DFT results

Crystal, Symmetry, System, Functional, Remark, Result
Si (silicon), Fd-3m, "Si-site Nb impurity at the Frank partial bounding an extrinsic stacking fault, Burgers vector 1/3⟨111⟩, line along ⟨110⟩, fault plane (111), core structure: 5/7 ring, with every atom fourfold, one defect per 15.4 Å of line", dielectric-dependent r2SCAN hybrid on r2SCAN geometries, the same calculation in r2SCAN missed its lab check, "segregation energy to the dislocation for charge state 0, sign chosen so that positive means attraction 2.19 eV"
AlAs (aluminum arsenide), F-43m, "Cu_Al substitutional defect at a 30° Shockley partial with As core, Burgers vector 1/6⟨112⟩, line along ⟨110⟩, glide plane (111), core structure: glide set, with its core atoms paired along the line, one defect per 16.1 Å of line", r²SCAN, "this method missed its lab check in Si; includes the potential of a charged line, which depends on the cell", "E_b to the dislocation (E_b > 0 attractive), E_F − E_VBM = 0.69 eV 0.89 eV; E_b to the dislocation (E_b > 0 attractive), E_F − E_VBM = 1.05 eV 0.79 eV"
GaAs (gallium arsenide), F-43m, "Cr_Ga at the Ga core of the Lomer edge dislocation, Burgers vector 1/2⟨110⟩, line along ⟨110⟩, glide plane (001), core structure: 5/7 ring, one defect per 16.0 Å of line", dielectric-dependent r2SCAN hybrid on r2SCAN geometries, "the same calculation in r2SCAN missed its lab check in Si; may be much too strong, as the cell's other dislocations add to the shear; the crystal between the cell's cores is strongly sheared", "E_b to the dislocation, attraction positive, E_F − E_VBM = 47% of E_g, q = 0 at the core and -1 in the bulk 0.78 eV"
SiC (silicon carbide), F-43m, "Al_Si at the Si core of the Lomer edge dislocation, Burgers vector 1/2⟨110⟩, line along ⟨110⟩, glide plane (001), core structure: 5/7 ring, one defect per 12.3 Å of line", HSE06 on r2SCAN geometries, the same calculation in r2SCAN missed its lab check in Si; the crystal between the cell's cores is strongly sheared, "E_b to the dislocation (E_b > 0 attractive), E_F − E_VBM = 0.34 eV 0.74 eV; E_b to the dislocation (E_b > 0 attractive), E_F − E_VBM = 2.18 eV 0.73 eV"
Ge, Fd-3m, "Mn on Ge's site at the 90° Shockley partial, Burgers vector 1/6⟨112⟩, line along ⟨110⟩, glide plane (111), core structure: glide set, with the double-period reconstruction, one defect per 16.1 Å of line", r²SCAN, this method missed its lab check in Si, "binding energy to the dislocation (positive = attractive) for a mid-gap Fermi level, charge state -1 at the core and -2 in the bulk 1.10 eV; segregation energy to the dislocation for charge state -1, sign chosen so that positive means attraction 0.98 eV"
GaN (gallium nitride), P63mc, "Co substituting for Ga at an a-type threading edge dislocation (TED), Burgers vector 1/3⟨11-20⟩, line along [0001], glide plane (1-100), core structure: 8 ring, one defect per 10.4 Å of line", HSE06 on r2SCAN geometries, "the same calculation in r2SCAN missed its lab check in Si; the clean core has a lower form, which was corrected for", "segregation energy to the dislocation for charge state -1, sign chosen so that positive means attraction 0.89 eV; segregation energy to the dislocation for charge state 0, sign chosen so that positive means attraction 0.92 eV"
InP, F-43m, "O on P's site at the P core of the 90° Shockley partial, Burgers vector 1/6⟨112⟩, line along ⟨110⟩, glide plane (111), core structure: glide set, with the double-period reconstruction, one defect per 16.7 Å of line", r²SCAN, "this method missed its lab check in Si; includes the potential of a charged line, which depends on the cell", "E_b to the dislocation (E_b > 0 attractive), E_F − E_VBM = 0.49 eV 1.20 eV; E_b to the dislocation (E_b > 0 attractive), E_F − E_VBM = 1.03 eV 2.11 eV"
W (tungsten), Im-3m, "substitutional Ta on the W site at the 1/2⟨111⟩ 71° mixed dislocation, Burgers vector b = 1/2⟨111⟩, ξ = ⟨111⟩, glide on (110), linear defect density of 1 per 8.2 Å", GGA-PBEsol, the same calculation in r2SCAN missed its lab check, binding energy to the dislocation (positive = attractive) 0.24 eV
Au (gold), Fm-3m, "substitutional Sb on the Au site at the 1/2⟨110⟩ 60° dislocation, Burgers vector b = 1/2⟨110⟩, ξ = ⟨110⟩, glide on (111), linear defect density of 1 per 8.7 Å", GGA-PBEsol, the same calculation in r2SCAN missed its lab check in other metals, binding energy to the dislocation (positive = attractive) 0.35 eV
GaP (gallium phosphide), F-43m, "Si_P at the P core of the Lomer edge dislocation, Burgers vector 1/2⟨110⟩, line along ⟨110⟩, glide plane (001), core structure: 5/7 ring, one defect per 15.4 Å of line", HSE06 on r2SCAN geometries, "the same calculation in r2SCAN missed its lab check in Si; includes the potential of a charged line, which depends on the cell; the crystal between the cell's cores is strongly sheared", "E_b to the dislocation (E_b > 0 attractive), E_F − E_VBM = 0.37 eV 1.01 eV; E_b to the dislocation (E_b > 0 attractive), E_F − E_VBM = 1.59 eV 1.01 eV"
AlSb (aluminum antimonide), F-43m, "Cu substituting for Al at the Al core of a 30° Shockley partial, Burgers vector 1/6⟨112⟩, line along ⟨110⟩, glide plane (111), core structure: glide set, with its core atoms paired along the line, one defect per 17.5 Å of line", dielectric-dependent r2SCAN hybrid on r2SCAN geometries, the same calculation in r2SCAN missed its lab check in Si, "binding energy to the dislocation (positive = attractive) for a mid-gap Fermi level, charge state 0 at the core and -2 in the bulk 0.31 eV"
GaSb (gallium antimonide), F-43m, "interstitial beryllium at the 90° Shockley partial with an gallium core, Burgers vector 1/6⟨112⟩, line along ⟨110⟩, glide plane (111), core structure: glide set, with the double-period reconstruction, one defect per 17.3 Å of line", r²SCAN, "this method missed its lab check in Si; the core shifts or is rebuilt, so it depends on the defects' spacing", "E_b to the dislocation (E_b > 0 attractive), E_F − E_VBM = 0.07 eV 0.78 eV; E_b to the dislocation (E_b > 0 attractive), E_F − E_VBM = 0.37 eV 0.61 eV"